Calculated properties

Compound & Space group & Case & Functional & Remark & Result \\
\hline
P1 Pt1 Y1 & P-6m2 & substitutional Sc impurity at the Y site (Sc_Y), site fraction 1/12 & r2SCAN+rVV10 & doubtful: it includes the strain energy of another functional's geometry & energy of substitution 0.68 eV \\
O3 S1 Zn4 & I-42m & (100) slab, 9.6 Å thick film & r2SCAN meta-GGA & - & average nearest-neighbor distance ⟨dNN⟩ 1.932 Å; distance between the top and bottom atomic planes of the slab 7.962 Å; shortest interatomic distance d_min 1.769 Å \\
Rb2SnAs2 & Ibam & Te substituting for As, 1 in 12 & r2SCAN+D3(BJ)-ATM & doubtful: it includes the strain energy of another functional's geometry & energy of substitution -0.15 eV \\
GeSi5 & Pmm2 & B substituting for Si (site 3 of 7), 2.5% B & HSE06 hybrid DFT & - & calculated largest energy gap near the Fermi level 0.872 eV; calculated energy gap between occupied and unoccupied states 0.000 eV \\